{"compound": "amorphous indium gallium oxide (In:Ga = 1:1 in atomic ratio) with interstitial chlorine", "system": "charge -1, as a chloride ion, with Cl bonded to Ga at 2.24 Å, In at 2.49 Å", "method": "r²SCAN", "remark": "a learned potential made the glass", "highest harmonic wavenumber of the defect's atoms, with the host held [cm-1]": 335, "Bader charge of that Cl [e]": -0.61}
{"compound": "(111) surface of iridium carrying 1.0 Cl per nm² on the terrace", "system": "etch step *IrCl3 + *Cl → IrCl4(g) (the Ir is an adatom, and takes Cl from the terrace), surface unit cell of 1.02 nm²", "method": "transition-state theory on RPBE//r2SCAN+rVV10", "remark": "not checked against measurements; the products lie above the transition state", "log10 of the rate constant of crossing the barrier in s⁻¹ (25 °C)": 3.5, "log10 of the rate constant of crossing the barrier in s⁻¹ (250 °C)": 7.5, "log10 of the rate constant of crossing the barrier in s⁻¹ (600 °C)": 9.6}
{"compound": "reaction Ru(EtCp)(dmpd)* → Ru(CH3C(CH)CHC(CH2)CH3)(EtCp)* + H* on Ru(10-15)", "system": "dmpd: 2,4-dimethylpentadienyl", "method": "harmonic transition-state theory on optB88-vdW//rev-vdW-DF2", "remark": "the same calculation in rev-vdW-DF2 missed its lab check on barriers", "log10 of the forward rate constant in s⁻¹ (200 °C)": 10.0, "log10 of the forward rate constant in s⁻¹ (300 °C)": 10.5, "log10 of the forward rate constant in s⁻¹ (400 °C)": 10.9, "log10 of the backward rate constant in s⁻¹ (300 °C, per site at unit coverages)": -2.4, "log10 of the reaction probability per collision from the gas (300 °C)": 0.0}
{"compound": "B20 CoSi(001) homojunction at an interfacial N coverage of 7.8 atoms nm⁻²", "system": "stacking from bottom to top, close-packed rows parallel", "method": "r2SCAN + Landauer transport", "remark": "this method missed its lab check on sharp joins of pure metals; an idealized interface; sensitive to the cell, as the crystal has few channels; a lower structure may exist", "specific resistance [fΩ m²]": 107, "mean electron reflection probability [%]": 87.6, "Landauer conductance per area [×10¹⁵ S/m²]": 0.008169}
{"compound": "dissociation of adsorbed RhCl(CO)2 to adsorbed RhCl(CO) and CO on the Rh(111) surface with CH3 preadsorbed at a coverage of 6.0 nm⁻²", "system": "1.01 nm² surface supercell", "method": "harmonic transition-state theory on RPBE//rev-vdW-DF2", "remark": "the barrier may be too high, as the path starts above the reactants' lowest state; the layer rearranges into a higher form than its reference, and a lower one may exist; the search may have missed a lower arrangement of the layer; may be too fast, as any rise to the separated fragments isn't counted", "log10 of the forward rate constant in s⁻¹ (200 °C)": 6.5, "log10 of the forward rate constant in s⁻¹ (300 °C)": 7.6, "log10 of the forward rate constant in s⁻¹ (400 °C)": 8.3, "log10 of the reaction probability per collision from the gas (300 °C, if the layer doesn't block it)": -2.7}
{"compound": "wurtzite AlN", "system": "V_Al–H_i pair, charge +1, spin 3/2, about Cs symmetry, nucleus: Al with 4 N at 1.87 to 1.89 Å, 1.89 Å from the atom with the most spin", "method": "PBEsol on HSE06 geometries", "remark": "a state with opposed spins is lower; the ground state is unsure", "quadrupole coupling eQVzz/h of ²⁷Al [MHz]": 3.94, "net spin on the atom (in its Voronoi cell) [electrons]": 0.001}
{"compound": "near-interface regular oxygen atom, a-Al2O3 on a-InGaZnO4", "system": "6.4 Å into the amorphous InGaZnO4 from interface 1, total charge +1, reaction: among the atoms of O-H, a step that breaks In-O, Zn-O and O-H and forms Zn-O and O-H", "method": "r²SCAN", "remark": "one path at one site in one model; a more direct path may be much lower; not checked against measurements", "forward barrier [eV]": 0.72, "reverse barrier [eV]": 0.39}
{"compound": "gaseous CoF(CO)3", "system": "name: tricarbonylfluorocobalt", "method": "ωB97X-D3(BJ)", "remark": "a ground state's spin is unsure", "zero-point energy [eV]": 0.671, "lowest harmonic wavenumber [cm-1]": 54, "highest harmonic wavenumber [cm-1]": 2241}
{"compound": "reaction RuH2Cl(g) + e⁻ → RuHCl⁺(g) + H(g) + 2e⁻", "method": "PBE0-D3(BJ)//ωB97X-D3(BJ)", "remark": "not checked against measurements; a species has a lower, rearranged form", "thermochemical threshold energy at 0 K [eV]": 10.84}
{"compound": "amorphous indium gallium oxide with an atomic In:Ga ratio of 1:2", "system": "O atom (bonded to 1 In and 2 Ga; 3.44 Å from the defect) (the lower in coupling of 2 such) at an O vacancy (charge +2; the missing O was bonded to 1 In and 2 Ga; nearest metals Ga at 1.7 Å, Ga at 1.9 Å, In at 2.2 Å, In at 3.2 Å and Ga at 3.5 Å)", "method": "r²SCAN", "remark": "such values missed their lab check; a learned potential made the glass", "quadrupole coupling C_Q of ¹⁷O [MHz]": 4.94, "field-gradient asymmetry η": 0.73}
{"compound": "monoclinic (P21/c) HfO2 with Al on 6.25% of the cation sites and compensating vacancies on 1.56% of the O sites", "system": "clamped to the polar phase's (111) plane at +1% biaxial strain, in its own lowest orientation, one quasi-random Hf30Al2O63 cell", "method": "HSE06 on r2SCAN+rVV10 geometries", "remark": "not checked against measurements; the monoclinic phase is strongly distorted", "computed band gap (counting any defect levels) [eV]": 5.85}
{"compound": "amorphous In-Ga-Zn oxide (In:Ga:Zn = 2:1:2)", "system": "Zn atom (neighbours O at 2.02, 2.03 and 2.06 Å; H at 1.63 Å; nearest metal Zn at 2.97 Å; 1.63 Å from the defect) at interstitial H (charge -1; as H on metal; nearest metals Zn at 1.6 Å, Ga at 1.8 Å, In at 3.0 Å, Zn at 3.5 Å and In at 3.5 Å)", "method": "r2SCAN ΔSCF", "remark": "not checked against measurements; a learned potential made the glass; usually not the lowest form at this charge; includes a lasting rearrangement of the glass; without the cell's charged background, about 0.2 eV higher per unit of positive charge", "core-level Zn 2p binding-energy shift (relative to its element's mean in the defect-free film) [eV]": 0.35}
{"compound": "the gas-phase ion-pair formation e⁻ + GeMe(CF3) → Ge(CF3)⁺ (rearranged) + CH3⁻ + e⁻", "method": "B2GP-PLYP-D3(BJ)//ωB97X-D3(BJ)", "remark": "not checked against measurements", "thermochemical threshold energy at 0 K [eV]": 10.06}
{"compound": "amorphous In-Ga-Zn oxide (In:Ga:Zn = 1:2:1)", "system": "O atom (bonded to 1 In and 3 Ga at 1.87 to 2.60 Å), defect-free, quenched sample 2", "method": "r2SCAN with semicore states", "remark": "such values missed their lab check; a learned potential made the glass", "quadrupole coupling C_Q of ¹⁷O [MHz]": 5.11}
{"compound": "acetone adsorbed on Si(100)-(2×1), with one H on each dimer atom", "system": "0.85 intact molecules per nm²", "method": "r2SCAN+rVV10", "remark": "not checked against measurements; at best metastable, as a reacted form is lower in r2SCAN+rVV10", "adsorption energy (negative if bound) [eV]": -0.36}
{"compound": "H_O (one H on an O site) in amorphous In-Ga-Zn oxide with In:Ga:Zn = 3:1:2", "method": "HSE", "remark": "a learned potential made the glass; not checked against measurements; leaves out levels buried in the valence band; some of its traps are shallow in r2SCAN, and may ionise in a larger cell", "standard deviation over sites of the filled Kohn-Sham defect level (charge -1) [eV]": 0.38}